Computed values

Ca4Hg3Cd in R-3m was studied in r2SCAN meta-GGA, where its reflectance (λ = 450 nm) equals 54 %, its reflectance (λ = 550 nm) equals 58 %, its reflectance (λ = 633 nm) equals 69 % and its reflectance (λ = 650 nm) equals 69 %.
Within r2SCAN shifted to the HSE06 gap, cubic F₆NaTa in Fm3̄m is found to have a direct optical absorption onset E_onset at 10 μm⁻¹ of 9.19 eV, a direct-transition absorption coefficient α(589 nm) of 0.00 per μm and a theoretical maximum power conversion efficiency of a 0.5 μm thick solar cell from direct absorption of 0.0 %.
cubic Cu₄MgPt in F4̄3m was studied in r2SCAN meta-GGA, where its Pt 5d electron count per atom (filled states) equals 9.3, its band center ε_5d − E_F of occupied Pt states equals -2.99 eV, its Cu 3d electron count per atom (filled states) equals 9.8 and its band center ε_3d − E_F of occupied Cu states equals -3.05 eV.
orthorhombic KNiPO₄·H₂O in Pmn2₁ was studied in r2SCAN+U shifted to the HSE06 gap, where its direct optical absorption onset E_onset at 1 μm⁻¹ equals 5.56 eV, its computed optical absorption onset relative to E_g equals 0.03 eV, its direct optical absorption onset E_onset at 10 μm⁻¹ equals 5.92 eV, its direct-transition absorption coefficient α(589 nm) equals 0.00 per μm and its theoretical maximum power conversion efficiency of a 0.5 μm thick solar cell from direct absorption equals 0.0 %.